First-principles data

Q: What does HSE06 hybrid DFT give for zinc germanium arsenide (ZnGeAs2) [P-4m2]?
A: The net magnetic moment μ is 0.00 μB/atom.

Task: estimate the rev-vdW-DF2 result for TlIrI6 [R-3m].
Answer: net magnetic moment μ 0.00 μB/atom

Task: estimate the r²SCAN+U result for CoIrO2 [R-3m].
Answer: net magnetic moment μ 0.00 μB/atom

Task: estimate the r2SCAN meta-GGA result for CsTaO3 [R-3].
Answer: net magnetic moment μ 0.00 μB/atom